{"formula": "Ta2W2S7Te", "sg": "P1, #1", "case": "V(W) (q = 0) defect (5-fold site), 24-atom host supercell", "xc": "r2SCAN+D3(BJ)", "density of states within about 0.4 eV of the Fermi energy [states/eV per atom]": 0.333}
{"formula": "Mo2Si5C7", "sg": "R3m, #160", "case": "In(Mo) defect (site 2 of 2), dopant: In, 12.5%", "xc": "DFT (PBEsol)", "density of states within about 0.4 eV of the Fermi energy [states/eV per atom]": 0.240}
{"formula": "SrPtAlGaSi", "sg": "C2", "xc": "DFT (PBEsol)", "density of states within about 0.4 eV of the Fermi energy [states/eV per atom]": 0.376, "ΔE_mix vs. I4mm SrPtAl2Si and I4mm SrPtGa2Si [meV atom⁻¹]": 6.798}
{"formula": "scandium tantalum germanide Sc20TaGe11", "sg": "Amm2, #38", "xc": "LAK", "density of states within about 0.4 eV of the Fermi energy [states/eV per atom]": 0.614}
{"formula": "Zr2TaSe6", "case": "sheet", "xc": "r2SCAN+SOC", "density of states within about 0.4 eV of the Fermi energy [states/eV per atom]": 0.387}
{"formula": "HfCo3Al2 intermetallic", "sg": "P-3m1, #164", "xc": "BEEF-vdW", "density of states within about 0.4 eV of the Fermi energy [states/eV per atom]": 0.507, "spin polarisation in the vicinity of the Fermi level [%]": 35.36, "largest atomic spin magnetic moment [μ_B]": 0.583}
{"formula": "Ce4Cu3PtIn2", "sg": "Amm2", "xc": "DFT (PBEsol)", "remark": "doubtful: the average over energy may be far from the value at the Fermi level itself, and can even change the other way", "density of states within about 0.4 eV of the Fermi energy [states/eV per atom]": 3.658}
{"formula": "Mo4C3Si", "sg": "Pmm2, #25", "case": "Ga(Si) defect, 1 out of 4", "xc": "r2SCAN+SOC", "density of states within about 0.4 eV of the Fermi energy [states/eV per atom]": 0.380}
{"formula": "1T-TaS2", "sg": "P-3m1, #164", "case": "Sb(Ta) defect, 1 out of 9", "xc": "r2SCAN+D3(BJ)", "density of states within about 0.4 eV of the Fermi energy [states/eV per atom]": 0.386}
{"formula": "Pt3TiNi2Al9 intermetallic", "sg": "R3, #146", "xc": "LAK", "density of states within about 0.4 eV of the Fermi energy [states/eV per atom]": 0.379}
{"formula": "Ru3Pd3Al4Ga2 intermetallic", "sg": "C2/m, #12", "xc": "r2SCAN meta-GGA", "density of states within about 0.4 eV of the Fermi energy [states/eV per atom]": 0.217, "ΔE_mix vs. P4/mmm RuPdGa2 and P4/mmm RuPdAl2 [meV atom⁻¹]": -0.368}
{"formula": "La3Pd2NiSn3 intermetallic", "sg": "P31m, #157", "case": "Al(Sn) defect, 1 out of 9", "xc": "DFT (PBEsol)", "density of states within about 0.4 eV of the Fermi energy [states/eV per atom]": 0.410}
{"formula": "cesium potassium hafnium telluride CsKHf2Te4", "sg": "Pm, #6", "xc": "BEEF-vdW", "density of states within about 0.4 eV of the Fermi energy [states/eV per atom]": 0.519, "ΔE_mix vs. R3m KHfTe2 and R3m CsHfTe2 [meV atom⁻¹]": 9.504}
{"formula": "Pd3Ag intermetallic", "sg": "Cmmm, #65", "xc": "r2SCAN+rVV10", "density of states within about 0.4 eV of the Fermi energy [states/eV per atom]": 1.029}
{"formula": "Li2ReO3", "sg": "R-3c", "xc": "HSE06 hybrid DFT", "density of states within about 0.4 eV of the Fermi energy [states/eV per atom]": 0.002, "largest atomic spin magnetic moment [μ_B]": 1.840}
{"formula": "TiTa6W intermetallic", "sg": "Pm-3, #200", "case": "Zr(W) defect, 1 out of 4", "xc": "N12", "density of states within about 0.4 eV of the Fermi energy [states/eV per atom]": 1.050}
{"formula": "molybdenum phosphide MoP", "sg": "P3m1, #156", "case": "Au(Mo) defect, 1 out of 18", "xc": "rev-vdW-DF2", "density of states within about 0.4 eV of the Fermi energy [states/eV per atom]": 0.396}
{"formula": "yttrium rhodium aluminum germanide YRhAl4Ge2", "sg": "R-3m, #166", "xc": "HSE12s", "density of states within about 0.4 eV of the Fermi energy [states/eV per atom]": 0.209}
{"formula": "Sc2HfPd9 intermetallic", "sg": "P4/mmm, #123", "case": "V(Pd) (q = 0) defect (site 1 of 4), 24-atom host supercell", "xc": "MS1", "density of states within about 0.4 eV of the Fermi energy [states/eV per atom]": 0.534}
{"formula": "Ni3Au2CuSn2 intermetallic", "sg": "Pm, #6", "xc": "TM", "density of states within about 0.4 eV of the Fermi energy [states/eV per atom]": 0.552}
{"formula": "orthorhombic LaFeO3", "sg": "Pnma", "case": "Hf substituting for La, 1 in 8", "xc": "optB88-vdW", "density of states within about 0.4 eV of the Fermi energy [states/eV per atom]": 0.621, "spin polarisation in the vicinity of the Fermi level [%]": -53.36, "total spin moment m_s of the cell [μ_B]": 30.42, "largest atomic spin magnetic moment [μ_B]": 3.410}
{"formula": "Ag3Te", "sg": "Pm-3m", "case": "neutral Ag vacancy, 32-atom cell", "xc": "r2SCAN+SOC", "density of states within about 0.4 eV of the Fermi energy [states/eV per atom]": 0.212}
{"formula": "FeAu4Zn3 intermetallic", "sg": "P4/mmm, #123", "xc": "r2SCAN meta-GGA", "density of states within about 0.4 eV of the Fermi energy [states/eV per atom]": 0.388, "spin polarisation in the vicinity of the Fermi level [%]": -34.43, "largest atomic spin magnetic moment [μ_B]": 3.246}
{"formula": "BaAg2VSeS3", "sg": "P1, #1", "xc": "r2SCAN meta-GGA", "density of states within about 0.4 eV of the Fermi energy [states/eV per atom]": 0.220, "spin polarisation in the vicinity of the Fermi level [%]": 86.28, "largest atomic spin magnetic moment [μ_B]": 1.108}